Relaxed structures from a DFT study of these cases:
- an N vacancy with added H near the interface of Si3N4 on the polar faces of GaN
- an N vacancy near the interface of Si3N4 on the polar faces of GaN

They can include metastable forms and reference structures, such as a clean host or a free molecule. Learned potentials proposed many of the starting structures, and made any amorphous part.

A periodic cell (Ga75H22N145Si50), relaxed in r2SCAN:
292
Lattice="11.4786 0 0 -0.4415 11.4701 0 -0.2932 -0.2245 23.9293" pbc="T T T"
H 7.269 10.296 0.022
N 10.162 1.233 0.444
N 0.033 6.632 0.539
N 9.183 4.407 0.683
N 1.691 0.433 0.842
N 6.998 1.965 0.799
N 3.84 2.714 0.841
N 0.763 3.57 0.835
N 6.136 4.981 0.765
N 2.173 8.857 0.833
N 10.544 9.637 0.786
N 4.306 11.091 0.783
N 3.062 5.777 0.865
N 8.31 7.357 0.928
N 5.272 8.079 0.899
N 7.426 10.403 1.013
Ga 8.743 2.5 1.254
Ga 9.24 10.974 1.324
Ga 6.536 0.271 1.448
Ga 0.408 1.68 1.359
Ga 5.696 3.171 1.41
Ga 10.951 4.877 1.419
Ga 4.757 6.262 1.418
Ga 1.787 7.029 1.363
Ga 10.14 7.841 1.352
Ga 0.848 10.183 1.391
Ga 3.377 0.901 1.459
Ga 2.586 4.087 1.466
Ga 7.85 5.563 1.462
Ga 3.923 9.338 1.497
Ga 7.006 8.615 1.565
N 0.365 1.737 3.339
N 8.807 2.502 3.274
N 10.975 4.83 3.34
N 10.116 7.845 3.314
N 9.231 10.934 3.304
N 6.546 0.192 3.404
N 3.483 0.944 3.409
N 5.665 3.258 3.371
N 2.58 3.999 3.409
N 7.886 5.548 3.383
N 4.827 6.314 3.388
N 1.702 7.088 3.351
N 3.92 9.36 3.417
N 0.824 10.12 3.365
N 7.015 8.61 3.469
Ga 1.691 0.446 3.995
Ga 10.102 1.232 3.999
Ga 7.024 1.992 3.963
Ga 3.912 2.731 4.03
Ga 0.812 3.505 3.998
Ga 9.22 4.265 3.989
Ga 6.116 5.027 4.025
Ga 3.035 5.804 3.983
Ga -0.041 6.599 4.019
Ga 8.364 7.332 4.024
Ga 2.131 8.859 4.026
Ga 10.542 9.643 3.985
Ga 7.469 10.423 4.018
Ga 5.243 8.081 4.064
Ga 4.356 11.154 4.059
N 7.024 1.98 5.935
N 9.229 4.27 5.942
N 3.039 5.798 5.947
N 10.544 9.639 5.945
N 1.701 0.446 5.969
N 10.107 1.211 5.965
N 3.921 2.735 5.98
N 0.824 3.5 5.954
N 6.138 5.027 5.968
N -0.049 6.576 5.965
N 8.363 7.34 5.965
N 5.247 8.091 5.999
N 2.143 8.871 5.976
N 7.473 10.406 5.973
N 4.36 11.154 6.003
Ga 6.577 0.201 6.606
Ga 3.461 0.958 6.625
Ga 0.394 1.721 6.63
Ga 8.78 2.485 6.592
Ga 5.692 3.239 6.597
Ga 2.593 4.015 6.596
Ga 10.998 4.782 6.593
Ga 7.905 5.554 6.582
Ga 4.803 6.291 6.599
Ga 1.73 7.078 6.596
Ga 10.123 7.87 6.615
Ga 7.027 8.615 6.597
Ga 3.91 9.365 6.614
Ga 0.819 10.141 6.64
Ga 9.236 10.899 6.633
N 8.781 2.485 8.546
N 11.018 4.778 8.541
N 7.912 5.575 8.525
N 4.815 6.276 8.543
N 1.746 7.078 8.534
N 7.028 8.612 8.545
N 6.567 0.186 8.568
N 3.462 0.956 8.581
N 0.405 1.71 8.602
N 5.692 3.234 8.55
N 2.6 4.004 8.551
N 10.143 7.891 8.563
N 3.911 9.349 8.551
N 0.824 10.133 8.619
N 9.243 10.885 8.602
Ga 9.232 4.292 9.128
Ga 5.252 8.071 9.136
Ga 10.104 1.212 9.213
Ga 7.014 1.971 9.195
Ga 3.921 2.741 9.214
Ga 0.857 3.497 9.233
Ga 6.16 5.015 9.165
Ga 3.041 5.785 9.189
Ga -0.023 6.588 9.152
Ga 8.388 7.363 9.18
Ga 2.154 8.847 9.228
Ga 7.462 10.389 9.203
Ga 4.337 11.131 9.178
Ga 1.724 0.429 9.294
Ga 10.562 9.639 9.347
N 9.231 4.335 11.051
N 6.193 4.987 11.124
N 3.056 5.768 11.128
N 0.011 6.592 11.057
N 8.434 7.415 11.108
N 5.253 8.033 11.065
N 4.292 11.083 11.115
N 10.075 1.228 11.156
N 7.013 1.956 11.162
N 3.927 2.745 11.169
N 0.86 3.49 11.223
N 2.165 8.819 11.183
N 7.439 10.392 11.171
N 1.739 0.412 11.284
N 10.571 9.694 11.416
Ga 11.008 4.835 11.63
Ga 6.489 0.152 11.722
Ga 8.79 2.567 11.709
Ga 7.93 5.651 11.691
Ga 4.831 6.237 11.705
Ga 6.999 8.586 11.701
Ga 3.946 9.27 11.75
Ga 5.695 3.218 11.777
Ga 1.745 7.02 11.808
Ga 3.514 0.959 11.857
Ga 0.368 1.693 11.859
Ga 2.623 4.032 11.912
Ga 9.135 10.979 11.896
Ga 10.232 7.829 12.011
Ga 0.947 10.085 12.027
H 0.203 1.527 13.396
H 9.063 8.66 13.449
N 6.077 -0.004 13.546
H 3.811 1.14 13.456
N 8.885 3.022 13.557
N 10.849 5.152 13.56
N 8.249 5.956 13.593
N 4.988 6.069 13.608
N 6.758 8.314 13.58
N 1.556 7.022 13.742
N 2.932 4.225 13.791
N 3.996 8.684 13.759
N 8.989 0.039 13.939
N 5.56 3.135 13.858
H 0.019 4.482 14.002
N 1.497 9.76 13.974
H 6.53 3.367 14.104
Si 9.191 4.647 14.074
Si -0.129 6.832 14.117
Si 8.218 7.607 14.093
H 4.245 9.613 14.135
Si 5.369 7.591 14.218
Si 4.527 4.618 14.354
H 0.434 2.638 14.462
Si 2.373 8.316 14.494
H 9.289 11.028 14.498
Si 5.531 1.325 14.552
Si 6.927 11.205 14.626
Si 8.778 1.764 14.71
N 0.538 3.372 15.168
N 7.202 1.4 15.275
Si 2.157 3.89 15.265
Si 0.863 10.591 15.254
N 1.496 0.799 15.494
N 9.197 4.375 15.735
N 10.636 10.651 15.668
N 8.464 7.946 15.792
N 4.616 0.443 15.901
N 10.053 1.853 15.9
N 3.348 2.725 15.853
N -0.4 6.827 15.922
N 5.659 7.648 15.922
N 6.554 10.191 15.924
N 4.686 4.819 16.084
Si 10.587 3.47 16.165
N 2.779 8.047 16.193
Si -0.138 0.818 16.262
Si 2.99 1.165 16.284
H 9.071 5.162 16.358
N 1.937 5.254 16.378
Si 7.004 8.61 16.429
Si 9.798 7.61 16.833
Si 4.35 7.93 16.929
N 1.26 10.039 16.899
Si 5.239 10.869 16.921
Si 4.515 3.333 16.985
H 6.391 2.05 17.053
Si 0.48 5.78 17.101
Si 3.426 5.388 17.197
Si -0.393 10.216 17.294
N 4.224 9.583 17.547
N 11.053 4.23 17.595
Si 2.482 9.177 17.604
N 5.671 2.35 17.717
H 6.789 6.049 17.813
N 2.564 1.348 17.931
N 10.275 8.925 17.915
N -0.175 0.334 17.988
N 9.376 6.456 18.028
N 4.043 6.686 18.106
N 7.072 8.767 18.141
N 6.837 0.121 18.169
N 3.47 3.997 18.196
H 2.017 0.609 18.347
N 0.587 6.765 18.547
H 8.721 2.153 18.665
Si 7.914 6.002 18.76
Si 2.649 2.728 18.939
Si 7.357 10.361 18.873
Si 10.049 3.897 19.037
N 9.629 2.217 19.119
Si 5.904 1.275 19.15
N 8.342 4.44 19.313
Si 10.548 6.522 19.324
N 2.089 8.851 19.335
Si 10.344 0.693 19.414
N 8.963 10.676 19.494
Si 10.092 9.296 19.625
Si 6.486 8.123 19.711
Si 4.256 6.273 19.825
Si 1.581 7.269 19.924
N 4.966 -0.061 19.954
N 1.271 3.027 19.961
N 3.79 2.304 20.129
N 10.914 4.996 20.053
N 5.409 4.903 20.166
N 7.489 6.858 20.224
N 2.537 5.859 20.26
N 9.883 7.766 20.288
N 4.88 7.921 20.269
N 6.627 9.752 20.309
N 6.39 2.482 20.359
Si 7.103 4.052 20.424
N 2.128 0.317 20.513
Si 1.103 4.657 20.602
N -0.047 9.89 20.581
Si 1.702 10.062 20.585
Si 3.762 0.74 20.799
Si 4.884 3.367 20.755
Si 4.768 9.736 20.801
N 10.975 0.935 21.131
Si 1.116 1.599 21.055
H -0.41 10.704 21.096
N 0.686 7.372 21.549
Si 8.686 7.367 21.453
H 0.14 8.233 21.508
N 3.126 9.876 21.676
Si 7.25 10.09 21.91
N 8.355 0.281 22.149
N 7.358 4.307 22.166
N 0.757 4.83 22.312
N 8.198 8.741 22.306
N 4.514 3.635 22.417
N 9.538 6.029 22.356
N 5.522 10.143 22.401
H 7.557 0.816 22.512
N 4.07 0.936 22.476
Si 9.796 1.257 22.5
N 1.668 2.302 22.537
N 10.115 3.033 22.519
H 5.487 6.119 22.567
Si -0.173 6.241 22.642
Si 8.963 4.397 22.833
Si 5.784 4.722 22.945
Si 3.424 2.404 23.049
Si 0.375 3.354 23.042
Si 4.045 10.825 22.961
H 1.938 8.635 23.741
H 10.183 9.399 23.694
H 7.963 7.285 23.846
H 5.019 7.909 23.808

A periodic cell (Ga75H22N145Si50), relaxed in r2SCAN:
292
Lattice="11.4786 0 0 -0.4415 11.4701 0 -0.2932 -0.2245 23.9293" pbc="T T T"
H 7.236 10.31 0.011
N 10.158 1.227 0.441
N 0.03 6.623 0.546
N 9.184 4.4 0.682
N 1.679 0.428 0.839
N 6.99 1.963 0.794
N 3.838 2.708 0.836
N 0.761 3.559 0.835
N 6.131 4.978 0.761
N 2.158 8.853 0.831
N 10.532 9.632 0.782
N 4.305 11.082 0.77
N 3.05 5.772 0.863
N 8.299 7.353 0.92
N 5.256 8.074 0.889
N 7.412 10.401 1.001
Ga 8.734 2.495 1.248
Ga 10.128 7.836 1.347
Ga 9.226 10.97 1.315
Ga 6.525 0.271 1.445
Ga 3.368 0.894 1.448
Ga 0.397 1.675 1.363
Ga 5.689 3.168 1.406
Ga 10.95 4.869 1.419
Ga 4.745 6.257 1.411
Ga 1.778 7.026 1.37
Ga 0.832 10.18 1.388
Ga 2.58 4.08 1.465
Ga 7.844 5.557 1.457
Ga 3.907 9.335 1.489
Ga 6.991 8.613 1.55
N 0.342 1.742 3.34
N 8.784 2.505 3.269
N 10.955 4.833 3.339
N 10.091 7.847 3.309
N 9.206 10.939 3.294
N 6.517 0.198 3.397
N 3.457 0.947 3.4
N 5.639 3.259 3.365
N 2.554 4.002 3.409
N 7.862 5.549 3.377
N 4.797 6.316 3.381
N 1.676 7.09 3.353
N 3.889 9.365 3.408
N 0.798 10.123 3.362
N 6.986 8.614 3.456
Ga 1.665 0.45 3.992
Ga 10.076 1.237 3.995
Ga 6.998 1.998 3.957
Ga 3.885 2.733 4.026
Ga 0.786 3.511 4.005
Ga 9.2 4.268 3.983
Ga 6.085 5.03 4.014
Ga 3.005 5.808 3.988
Ga -0.069 6.603 4.02
Ga 8.335 7.336 4.014
Ga 5.21 8.084 4.05
Ga 2.102 8.861 4.027
Ga 10.513 9.647 3.978
Ga 7.441 10.43 4.002
Ga 4.327 11.158 4.052
N 6.985 1.993 5.928
N 9.199 4.279 5.935
N 10.502 9.65 5.938
N 1.66 0.459 5.967
N 10.07 1.226 5.96
N 3.875 2.745 5.977
N 0.78 3.518 5.962
N 6.086 5.034 5.953
N 2.988 5.812 5.954
N -0.094 6.589 5.965
N 8.317 7.348 5.955
N 5.195 8.1 5.982
N 2.097 8.877 5.978
N 7.432 10.423 5.953
N 4.317 11.164 5.995
Ga 6.535 0.215 6.595
Ga 3.419 0.968 6.623
Ga 0.355 1.738 6.631
Ga 8.741 2.498 6.586
Ga 5.647 3.246 6.59
Ga 2.55 4.027 6.603
Ga 10.957 4.804 6.612
Ga 7.857 5.551 6.552
Ga 4.755 6.302 6.592
Ga 1.675 7.089 6.616
Ga 10.077 7.882 6.607
Ga 6.972 8.633 6.561
Ga 3.863 9.376 6.608
Ga 0.775 10.154 6.635
Ga 9.193 10.913 6.618
N 8.734 2.507 8.539
N 5.634 3.24 8.541
N 7.843 5.558 8.483
N 4.749 6.292 8.537
N 6.947 8.645 8.497
N 3.849 9.368 8.545
N 6.514 0.208 8.556
N 3.408 0.969 8.578
N 0.358 1.742 8.606
N 2.544 4.022 8.56
N 10.966 4.824 8.572
N 1.662 7.095 8.566
N 10.063 7.916 8.554
N 0.768 10.151 8.614
N 9.188 10.914 8.583
Ga 9.178 4.314 9.129
Ga 6.092 5.023 9.149
Ga 8.279 7.358 9.084
Ga 5.189 8.088 9.121
Ga 10.056 1.237 9.201
Ga 6.968 1.99 9.187
Ga 3.864 2.753 9.215
Ga 2.975 5.805 9.199
Ga -0.117 6.644 9.219
Ga 2.097 8.868 9.232
Ga 7.409 10.407 9.177
Ga 4.286 11.149 9.173
Ga 1.669 0.448 9.292
Ga 0.8 3.531 9.255
Ga 10.499 9.667 9.326
N 8.222 7.37 10.964
N 10.031 1.264 11.141
N 9.178 4.363 11.054
N 6.095 4.984 11.103
N 2.961 5.804 11.139
N 5.171 8.051 11.051
N 7.393 10.41 11.141
N 4.247 11.105 11.112
N 6.975 1.977 11.157
N 3.861 2.756 11.169
N -0.162 6.73 11.17
N 2.11 8.843 11.191
N 1.678 0.431 11.279
N 0.791 3.553 11.257
N 10.495 9.736 11.386
Ga 6.448 0.171 11.705
Ga 8.753 2.595 11.708
Ga 10.933 4.916 11.67
Ga 7.829 5.629 11.686
Ga 4.754 6.258 11.701
Ga 6.918 8.602 11.653
Ga 3.896 9.297 11.748
Ga 5.634 3.219 11.764
Ga 1.648 7.065 11.832
Ga 3.455 0.968 11.868
Ga 0.316 1.727 11.86
Ga 2.579 4.057 11.928
Ga 9.846 7.952 11.943
Ga 9.084 11.024 11.871
Ga 0.885 10.098 12.015
H 3.742 1.113 13.447
H 0.181 1.53 13.399
N 6.102 0.014 13.542
N 6.884 8.33 13.545
N 8.962 3.01 13.561
N 10.836 5.276 13.621
N 8.124 5.843 13.597
N 5.001 6.098 13.597
N 2.967 4.23 13.8
N 1.669 7.001 13.783
N 4.087 8.714 13.751
N 9.029 0.024 13.915
N 5.584 3.132 13.852
Si 8.388 7.554 13.925
H -0.008 4.553 14.019
H 10.825 7.957 14.024
N 1.554 9.751 13.965
H 6.561 3.375 14.059
Si 9.169 4.643 14.099
H 4.336 9.649 14.111
Si 5.479 7.606 14.192
Si 4.565 4.636 14.347
H 0.451 2.665 14.438
Si 0.095 6.762 14.396
Si 2.477 8.334 14.492
H 9.328 10.999 14.46
Si 5.598 1.337 14.574
Si 6.967 11.195 14.601
Si 8.842 1.748 14.702
N 0.564 3.401 15.142
N 7.264 1.392 15.267
Si 2.201 3.871 15.272
Si 0.921 10.575 15.252
N 1.544 0.787 15.494
N 8.601 7.939 15.7
N 10.695 10.626 15.671
N 9.232 4.356 15.759
N 4.678 0.436 15.907
N 10.11 1.832 15.899
N 3.397 2.71 15.852
N 5.755 7.637 15.899
N 6.627 10.177 15.903
N 4.739 4.809 16.079
N -0.285 6.717 16.083
Si 10.629 3.453 16.171
N 2.866 8.03 16.186
Si -0.088 0.792 16.266
Si 3.042 1.15 16.284
H 9.097 5.132 16.396
N 1.989 5.212 16.417
Si 7.123 8.589 16.373
Si 9.864 7.57 16.843
Si 4.444 7.914 16.916
N 1.33 10.017 16.896
Si 5.309 10.848 16.913
Si 4.569 3.318 16.98
H 6.454 2.041 17.055
Si 3.494 5.375 17.201
Si 0.553 5.679 17.219
Si -0.326 10.187 17.296
N 4.3 9.562 17.545
N -0.38 4.158 17.632
Si 2.555 9.148 17.602
N 5.73 2.34 17.715
H 6.832 6.018 17.809
N 2.607 1.339 17.928
N 10.352 8.888 17.92
N -0.123 0.306 17.991
N 9.414 6.43 18.044
N 4.118 6.673 18.102
N 7.155 8.746 18.106
N 6.895 0.105 18.162
N 3.535 3.984 18.201
H 2.063 0.6 18.348
H 8.755 2.104 18.648
N 0.641 6.703 18.625
Si 7.95 5.972 18.764
Si 2.696 2.719 18.936
Si 7.416 10.338 18.855
Si 5.953 1.256 19.146
N 9.647 2.173 19.132
Si 10.074 3.849 19.065
N 8.374 4.41 19.321
N 2.138 8.826 19.334
Si 10.388 0.661 19.417
Si 10.577 6.486 19.356
N 9.017 10.642 19.489
Si 10.145 9.267 19.623
Si 6.536 8.109 19.683
Si 4.309 6.259 19.828
N 5.007 -0.075 19.943
N 1.317 3.015 19.962
Si 1.633 7.25 19.967
N 3.828 2.287 20.126
N 10.931 4.953 20.079
N 5.455 4.883 20.17
N 7.525 6.842 20.218
N 2.601 5.847 20.288
N 9.922 7.745 20.302
N 4.931 7.911 20.257
N 6.67 9.735 20.287
N 6.425 2.46 20.364
Si 7.132 4.031 20.43
N 2.166 0.304 20.505
Si 1.137 4.638 20.616
N 0 9.868 20.58
Si 1.745 10.048 20.574
Si 3.801 0.725 20.791
Si 4.919 3.348 20.756
Si 4.81 9.72 20.787
N 11.011 0.918 21.133
Si 1.151 1.582 21.052
H -0.366 10.674 21.103
Si 8.713 7.351 21.455
H 0.184 8.222 21.531
N 0.726 7.359 21.581
N 3.166 9.862 21.663
Si 7.284 10.074 21.896
N 8.385 0.266 22.129
N 7.377 4.295 22.17
N 0.783 4.817 22.323
N 8.225 8.726 22.303
N 4.533 3.622 22.412
N 9.559 6.013 22.358
N 5.556 10.135 22.386
H 7.579 0.803 22.471
N 4.096 0.926 22.469
Si 9.817 1.245 22.495
N 1.688 2.288 22.536
N 10.131 3.02 22.516
H 5.506 6.112 22.559
Si -0.152 6.227 22.655
Si 8.979 4.385 22.836
Si 5.797 4.714 22.94
Si 4.073 10.812 22.949
Si 3.441 2.393 23.043
Si 0.39 3.338 23.042
H 1.918 8.623 23.738
H 10.167 9.391 23.69
H 7.955 7.28 23.838
H 4.998 7.902 23.799

A periodic cell (Ga75H22N145Si50, charge +1, net moment 1 μB), relaxed in r2SCAN:
292
Lattice="11.4786 0 0 -0.4415 11.4701 0 -0.2932 -0.2245 23.9293" pbc="T T T"
H 7.239 10.304 0.019
N 10.157 1.229 0.444
N 0.029 6.627 0.547
N 9.183 4.403 0.686
N 1.681 0.43 0.843
N 6.991 1.965 0.799
N 3.838 2.712 0.84
N 0.76 3.564 0.839
N 6.13 4.98 0.766
N 2.161 8.856 0.835
N 10.534 9.634 0.786
N 4.303 11.086 0.777
N 3.052 5.774 0.868
N 8.301 7.355 0.927
N 5.26 8.077 0.896
N 7.414 10.402 1.008
Ga 8.735 2.498 1.25
Ga 9.228 10.971 1.316
Ga 6.527 0.273 1.447
Ga 0.399 1.677 1.361
Ga 5.689 3.171 1.409
Ga 10.949 4.873 1.421
Ga 4.747 6.26 1.414
Ga 1.78 7.028 1.369
Ga 10.13 7.839 1.35
Ga 0.836 10.182 1.388
Ga 3.37 0.898 1.452
Ga 2.58 4.083 1.466
Ga 7.844 5.56 1.461
Ga 3.911 9.337 1.492
Ga 6.994 8.614 1.558
N 0.347 1.742 3.341
N 8.79 2.506 3.273
N 10.96 4.833 3.343
N 10.097 7.847 3.316
N 9.212 10.938 3.299
N 6.525 0.197 3.402
N 3.465 0.947 3.405
N 5.646 3.26 3.37
N 2.561 4.002 3.411
N 7.868 5.55 3.384
N 4.805 6.317 3.387
N 1.683 7.09 3.356
N 3.898 9.365 3.413
N 0.805 10.123 3.366
N 6.994 8.613 3.465
Ga 1.672 0.451 3.987
Ga 10.083 1.237 3.991
Ga 7.005 1.997 3.956
Ga 3.892 2.734 4.025
Ga 0.793 3.51 3.999
Ga 9.204 4.268 3.983
Ga 6.093 5.03 4.016
Ga 3.014 5.807 3.983
Ga -0.061 6.603 4.018
Ga 8.342 7.336 4.016
Ga 2.11 8.862 4.023
Ga 10.521 9.648 3.976
Ga 7.448 10.429 4.004
Ga 5.218 8.084 4.053
Ga 4.335 11.158 4.052
N 6.996 1.991 5.932
N 9.206 4.277 5.94
N 10.514 9.649 5.944
N 1.673 0.457 5.966
N 10.081 1.224 5.961
N 3.889 2.743 5.979
N 0.794 3.513 5.961
N 6.101 5.033 5.961
N 3.004 5.809 5.953
N -0.081 6.586 5.971
N 8.329 7.347 5.965
N 5.21 8.098 5.991
N 2.112 8.876 5.979
N 7.442 10.419 5.961
N 4.329 11.162 5.999
Ga 6.545 0.213 6.593
Ga 3.431 0.967 6.618
Ga 0.366 1.733 6.623
Ga 8.751 2.494 6.583
Ga 5.66 3.244 6.587
Ga 2.564 4.024 6.595
Ga 10.969 4.795 6.597
Ga 7.869 5.551 6.556
Ga 4.769 6.3 6.59
Ga 1.694 7.087 6.602
Ga 10.09 7.88 6.601
Ga 6.985 8.631 6.566
Ga 3.877 9.375 6.606
Ga 0.792 10.154 6.623
Ga 9.203 10.914 6.61
N 8.746 2.501 8.541
N 5.651 3.238 8.544
N 7.862 5.563 8.501
N 4.769 6.289 8.542
N 6.969 8.637 8.515
N 3.867 9.364 8.549
N 6.53 0.202 8.56
N 3.425 0.967 8.578
N 0.373 1.731 8.603
N 2.563 4.019 8.557
N 10.982 4.806 8.564
N 1.69 7.09 8.557
N 10.086 7.909 8.567
N 0.79 10.15 8.61
N 9.2 10.912 8.583
Ga 9.194 4.303 9.12
Ga 6.106 5.018 9.147
Ga 8.301 7.359 9.085
Ga 5.204 8.084 9.121
Ga 10.071 1.234 9.198
Ga 6.98 1.985 9.184
Ga 3.881 2.75 9.21
Ga 0.823 3.516 9.238
Ga 2.997 5.797 9.191
Ga -0.079 6.616 9.167
Ga 2.115 8.864 9.223
Ga 7.422 10.407 9.18
Ga 4.301 11.147 9.17
Ga 1.689 0.447 9.286
Ga 10.521 9.681 9.286
N 8.278 7.379 11.011
N 10.047 1.251 11.142
N 9.196 4.351 11.053
N 6.123 4.986 11.11
N 2.987 5.796 11.139
N -0.109 6.679 11.13
N 5.202 8.046 11.059
N 4.26 11.101 11.111
N 6.986 1.971 11.158
N 3.88 2.754 11.169
N 0.817 3.532 11.242
N 2.125 8.838 11.188
N 7.407 10.405 11.152
N 1.694 0.424 11.277
N 10.517 9.732 11.401
Ga 10.96 4.869 11.647
Ga 6.456 0.169 11.711
Ga 8.762 2.578 11.701
Ga 7.854 5.614 11.674
Ga 4.777 6.253 11.702
Ga 9.981 7.914 11.724
Ga 6.937 8.609 11.666
Ga 3.912 9.294 11.74
Ga 5.649 3.215 11.769
Ga 1.685 7.058 11.817
Ga 3.472 0.967 11.865
Ga 0.335 1.715 11.859
Ga 2.596 4.048 11.925
Ga 9.09 11.024 11.885
Ga 0.918 10.104 12.026
H 3.749 1.117 13.448
H 0.186 1.53 13.397
N 6.094 0.009 13.546
N 8.947 2.999 13.554
N 10.858 5.206 13.597
N 8.197 5.86 13.581
N 5.012 6.096 13.602
N 6.872 8.321 13.557
N 2.954 4.249 13.8
N 1.6 7.038 13.765
H 10.573 7.756 13.796
N 4.061 8.711 13.751
N 9.02 0.02 13.925
N 5.575 3.136 13.854
H 0.013 4.483 14.004
Si 8.288 7.505 14.047
N 1.53 9.758 13.968
H 6.55 3.37 14.075
Si 9.2 4.613 14.091
H 4.306 9.647 14.113
Si 5.442 7.611 14.204
Si 4.555 4.636 14.354
Si 0.044 6.711 14.351
H 0.459 2.637 14.461
Si 2.442 8.343 14.501
H 9.319 11.002 14.48
Si 5.579 1.335 14.575
Si 6.954 11.203 14.612
Si 8.829 1.745 14.709
N 0.56 3.388 15.151
N 7.25 1.397 15.268
Si 2.192 3.877 15.274
Si 0.902 10.583 15.258
N 1.528 0.792 15.498
N 8.556 7.937 15.737
N 10.676 10.629 15.674
N 3.385 2.716 15.848
N 9.232 4.357 15.751
N 4.659 0.44 15.906
N 10.096 1.835 15.902
N 5.729 7.647 15.905
N 6.605 10.185 15.911
N -0.322 6.753 16.039
N 4.722 4.817 16.081
Si 10.624 3.45 16.18
N 2.84 8.035 16.184
Si -0.103 0.794 16.275
Si 3.025 1.157 16.287
H 9.09 5.132 16.387
N 1.969 5.232 16.401
Si 7.078 8.608 16.407
Si 9.844 7.582 16.864
Si 4.414 7.92 16.923
N 1.308 10.018 16.897
Si 5.286 10.86 16.924
Si 4.552 3.326 16.985
H 6.44 2.053 17.065
Si 3.471 5.382 17.202
Si 0.533 5.705 17.201
Si -0.345 10.194 17.303
N 4.276 9.569 17.543
N 11.087 4.182 17.626
Si 2.533 9.158 17.612
N 5.71 2.347 17.718
H 6.822 6.026 17.812
N 2.591 1.345 17.928
N 10.324 8.899 17.923
N -0.138 0.311 17.995
N 9.403 6.431 18.045
N 4.092 6.681 18.103
N 7.131 8.755 18.123
N 6.873 0.113 18.167
N 3.509 3.99 18.195
H 2.054 0.604 18.352
N 0.622 6.727 18.603
H 8.734 2.121 18.68
Si 7.936 5.978 18.772
Si 2.682 2.722 18.941
Si 7.395 10.351 18.869
N 9.646 2.186 19.125
Si 10.066 3.863 19.067
Si 5.929 1.265 19.155
N 8.366 4.418 19.325
N 2.121 8.835 19.337
Si 10.375 0.671 19.424
Si 10.568 6.496 19.358
N 8.999 10.654 19.492
Si 10.124 9.278 19.635
Si 6.519 8.114 19.702
Si 4.294 6.263 19.833
N 4.991 -0.074 19.947
N 1.307 3.019 19.967
Si 1.617 7.258 19.961
N 3.827 2.288 20.118
N 10.93 4.966 20.075
N 5.44 4.889 20.166
N 7.513 6.847 20.224
N 2.58 5.851 20.279
N 9.906 7.752 20.301
N 4.913 7.914 20.262
N 6.655 9.741 20.299
N 6.417 2.466 20.368
Si 7.124 4.036 20.436
N 2.153 0.31 20.507
Si 1.131 4.643 20.62
N -0.016 9.876 20.583
Si 1.731 10.055 20.583
Si 3.788 0.729 20.796
Si 4.909 3.354 20.759
Si 4.794 9.726 20.797
N 10.999 0.923 21.136
Si 1.139 1.587 21.059
H -0.38 10.686 21.103
Si 8.703 7.356 21.463
H 0.17 8.226 21.527
N 0.712 7.363 21.571
N 3.151 9.868 21.671
Si 7.272 10.082 21.907
N 8.373 0.273 22.136
N 7.369 4.301 22.173
N 0.776 4.822 22.325
N 8.215 8.732 22.306
N 4.524 3.628 22.414
N 9.553 6.018 22.36
N 5.543 10.139 22.394
H 7.569 0.813 22.479
N 4.087 0.931 22.472
Si 9.808 1.25 22.502
N 1.681 2.293 22.54
N 10.125 3.026 22.518
H 5.496 6.115 22.562
Si -0.159 6.232 22.656
Si 8.973 4.389 22.839
Si 5.79 4.719 22.945
Si 3.434 2.398 23.048
Si 0.384 3.344 23.046
Si 4.062 10.819 22.957
H 1.924 8.628 23.742
H 10.171 9.393 23.694
H 7.955 7.281 23.845
H 5.004 7.906 23.805
